{"formula": "Ga3Te4", "sg": "#227", "case": "substitutional Zn impurity at the Ga site (4-fold site), Zn doping level: 8.33%", "xc": "GGA-PBE", "density of states N(E) averaged over approximately E_F ± 0.4 eV [states/eV per atom]": 0.304}
{"formula": "MoSnS4", "sg": "#59", "xc": "GGA-PBE", "density of states N(E) averaged over approximately E_F ± 0.4 eV [states/eV per atom]": 0.377}
{"formula": "Ta3Hf2C5", "sg": "#12", "xc": "GGA-PBE", "density of states N(E) averaged over approximately E_F ± 0.4 eV [states/eV per atom]": 0.257}
{"formula": "Al3Cu2", "sg": "#164", "case": "neutral H interstitial, calculated in a cell of 30 atoms", "xc": "GGA-PBE", "density of states N(E) averaged over approximately E_F ± 0.4 eV [states/eV per atom]": 0.276}